| formula | case | method | remark | result |
|---|---|---|---|---|
| freestanding (001)-oriented film of θ-phase Al₂O₃ (C2/m, 6 cation layers thick) | planes indexed in a 11.8 × 2.9 × 5.6 Å lattice, (2×1) surface mesh, loading of 1 NH₃/34 Å² on each face | r2SCAN+rVV10 | not checked against measurements; sensitive to the arrangement of H; the k-mesh can miss a band edge | mean electron affinity χ of the two faces, referenced to the bulk conduction band minimum 1.46 eV |
| unsupported (101) nanosheet comprising 8 cationic layers of orthorhombic Pca21-ZrO₂ | polar axis along c, 1×2 cell, F⁻ adsorption on the positive face and F-for-O substitution on the negative face, 3 of each per 74 Å² cell | r2SCAN+rVV10 | not checked against measurements; the k-mesh can miss a band edge | electron affinity E_vac − EC (bulk EC, surface with positive bound polarization charge) 3.39 eV; bulk-referenced electron affinity (negative polarization face) 2.20 eV |
| a free-standing (100) film of 4 cation layers cut from α-PbO2-type (Pbcn) SnO2 | indexed on a 4.7 × 5.7 × 5.2 Å cell, bare | one-shot HSE06 on r2SCAN+rVV10 orbitals and geometries | not checked against measurements; a one-shot gap may be too wide; the k-mesh can miss a band edge | Eea averaged over the two sides 6.35 eV; calculated bandgap energy (counting any surface states) 2.8 eV |
| free-standing (1̄11) slab of monoclinic (P21/c) Hf₀.₅Zr₀.₅O₂ with 5 cation layers | alternating Hf and Zr planes, 1 HCl adsorbed per 44 Å² cell on each surface | r2SCAN+rVV10 | not checked against measurements; sensitive to the arrangement of H; the k-mesh can miss a band edge | mean electron affinity χ of the two faces, referenced to the bulk conduction band minimum 3.10 eV |
| freestanding (100)-oriented brookite (Pbca) TiO₂ film 6 cation layers thick | indexed using lattice constants 9.2 × 5.4 × 5.1 Å, double-sided O adsorption as peroxo species, +1 O per face per lateral cell of 28 Å² | r2SCAN+rVV10 | not checked against measurements; the k-mesh can miss a band edge | mean electron affinity χ of the two faces, referenced to the bulk conduction band minimum 5.38 eV |
| unsupported (100) nanosheet comprising 6 cationic layers of orthorhombic Pca21-HfO₂ | 1 by 2 cell, nothing adsorbed on either side, c is the polar direction | one-shot HSE06 on r2SCAN+rVV10 orbitals and geometries | not checked against measurements; the k-mesh can miss a band edge | mean electron affinity χ of the two faces, referenced to the bulk conduction band minimum 2.54 eV |
| free-standing (100) film of 8 cation layers cut from body-centred tetragonal (P42/mnm) ZnO | Miller indices referred to a 5.5 × 5.5 × 3.3 Å cell, clean surface | one-shot HSE06 on r2SCAN+rVV10 orbitals and geometries | not checked against measurements; the k-mesh can miss a band edge | mean electron affinity χ of the two faces, referenced to the bulk conduction band minimum 4.57 eV |